Computed values

When a Pca2_1 HfO$_2$ (101) slab in vacuum (4 cation layers) (bulk P ∥ c, clean slab) is calculated with r2SCAN+rVV10 (remark: not checked against measurements), the ⟨d$_{bond}$⟩ in cation layer 1 from the P+ face is 2.059 angstrom, the ⟨d$_{bond}$⟩ in cation layer 2 from the P+ face is 2.120 angstrom, the ⟨d$_{bond}$⟩ in cation layer 3 from the P+ face is 2.110 angstrom and the ⟨d$_{bond}$⟩ in cation layer 4 from the P+ face is 2.057 angstrom.
We ran DFT-PBEsol on Ti-substituted HfO$_2$ with the tetragonal P42/nmc structure and an Ti cation fraction of 6.25% (epitaxially strained to the (111) plane of the polar phase at -2% biaxial strain, in its own lowest-energy orientation, single Hf$_{30}$Ti$_2$O$_{64}$ SQS) (remark: the same calculation in r2SCAN+rVV10 missed its lab check; the tetragonal cell is distorted, and is tetragonal only on average) and found that its mean strain-clamped static permittivity, electronic plus ionic is 24.4, its zero-frequency out-of-plane permittivity, strain-clamped, with the fourfold axis roughly 55° from the film normal is 18.2, its smallest principal static relative permittivity, strain-clamped is 16.7, its intermediate principal clamped static permittivity ε^S is 21.2 and its ε$_{max}$^S (static, largest principal value) is 35.5.
When the reaction Ru(PhEt)(Et-chd·H)* + H2 → RuH(PhEt)* + Et-chd·H2 on a-SiO$_2$ (OH coverage 4.1 nm⁻²) after O-H(surf) + Ru(PhEt)(Et-chd)(g) → O-Ru(PhEt)(Et-chd·H)(surf) (supercell area 1.45 nm², p$_{gas}$ = 10 Pa) is calculated with transition-state theory on ωB97M-V//r2SCAN+rVV10 (remark: not checked against measurements; a higher saddle may lie on the way; a lower path may exist; one patch of a glass that a learned potential made; the precursor's own reaction is doubtful; the slab has a lower form), the Arrhenius activation energy E$_a$ with the adsorbed state as initial state, T = 250 °C is 0.67 eV, the base-10 logarithm of the unimolecular rate constant from the adsorbed state in s⁻¹ at 250 °C is 5.1, the log10 of the rate constant of the reverse reaction in s⁻¹ at 250 °C is 1.3 and the log10 of the reaction probability per impingement at T = 250 °C is -8.0.
We ran rev-vdW-DF2 on an ordered monolayer of the amine C4H11N (R-NH2 → RNH2*, R = butyl) on clean (101) facet of anatase-phase TiO$_2$ (packing density 5.17 molecules/nm², 2 per supercell) (remark: not checked against measurements) and found that its ΔE$_{rxn}$ per molecule (vs uncoated surface + gas, negative if favourable) is -1.36 eV and its monolayer formation energy per unit area from the uncoated surface and the gas (negative if favourable) is -7.1 eV/nm².
We ran LC-ωPBE-D3(BJ)/SMD//B3LYP-D4 with no outer waters on the aqueous conversion of [Fe(NH2OH)(H2O)5]³⁺ (octahedral, sextet, ligand bound by 1 O on N, protonated at amine N) to [Fe(NH2OH)(H2O)6]³⁺ (capped octahedral, sextet, ligand bound by 1 O on N, protonated at amine N) (balanced by liquid water; ligand, in any protonation state: hydroxylamine) (remark: not checked against measurements) and found that its standard free energy change ΔG° at 25 °C is 51.4 kJ/mol.
We ran ωB97M-V//ωB97X-D3(BJ) on the gas-phase dissociation SnMe3Cl⁻ → SnMe3 + Cl⁻ (remark: not checked against measurements) and found that its fragmentation energy at 0 K is 0.86 eV.
We ran r2SCAN+rVV10 on an isolated Al adatom on Al(111) with 0.25 ML of Ta substituted into the surface layer (remark: this method missed its lab check on metal adatoms; the added element's arrangement is assumed) and found that its adatom binding energy relative to the free atom (negative = bound) is -2.761 eV.
We ran hybrid DFT (HSE06) on oxygen vacancy (V_O) close to the interface between amorphous HfO$_2$ and amorphous InGaZn$_4$O$_7$ (distance to interface 2 = 5.1 Å, in a-InGaZn$_4$O$_7$, neighbors 2 × Ga, 2 × Zn, E$_F$ − E$_{VBM}$(a-InGaZn$_4$O$_7$) = 0, μ from the O$_2$ molecule) (remark: one site in one model; not checked against measurements) and found that its ΔE$_f$, charge state 0 is 4.16 eV.
When the tetragonal (P42/nmc) phase of Hf$_{0.25}$Zr$_{0.75}$O$_2$ doped with Sc on 6.25% of cation sites, with 1.56% of the O sites vacant for charge compensation (fully relaxed Zr$_{23}$Hf$_7$Sc$_2$O$_{63}$ supercell, one special quasi-random structure) is calculated with r2SCAN+rVV10 (remark: not checked against measurements), the B$_H$ is 193 GPa and the arithmetic mean of the Voigt and Reuss shear moduli is 73 GPa.
We ran r2SCAN+rVV10 on a Pca2_1 ZrO$_2$ (111) slab in vacuum (5 cation layers) (polar axis c, with 1 × (O²⁻ added on the positive face and O²⁻ taken off on the negative face) per 46 Å² cell) (remark: not checked against measurements; the k-mesh can miss a band edge) and found that its electron affinity from the bulk CBM at the positive polar surface is 1.93 eV and its electron affinity from the bulk CBM at the negative polar surface is 1.74 eV.
We ran harmonic transition-state theory on r2SCAN+rVV10//rev-vdW-DF2 on the reaction POF3* → PF2O* + F* on Mo(110) (remark: the same calculation in rev-vdW-DF2 missed its lab check on barriers) and found that its 200 °C forward rate constant, log10(k/s⁻¹) is 12.5, its 300 °C forward rate constant, log10(k/s⁻¹) is 12.5, its 400 °C forward rate constant, log10(k/s⁻¹) is 12.6, its log₁₀(k_−1/s⁻¹), reverse step, per site with θ = 1 for each reacting adsorbate, T = 300 °C is -1.0 and its log₁₀ of the surface reaction probability per collision from the gas phase at 300 °C is 0.0.
When an iron interstitial in zinc-blende Si$_{0.5}$Ge$_{0.5}$ [No. 216] (an ordered alloy, charge +1, spin 3/2, about C3v symmetry, nucleus: Si with 4 Ge at 2.40 Å, 4.62 Å from the atom with the most spin, mean of 3 alike) is calculated with hybrid DFT (HSE06) (remark: the isotropic part lacks core polarization), the smallest-magnitude principal value of the ²⁹Si hyperfine tensor is -1.87 MHz, the ²⁹Si A-tensor principal component of second-largest magnitude is -1.97 MHz and the ²⁹Si A-tensor eigenvalue of greatest magnitude is -2.84 MHz.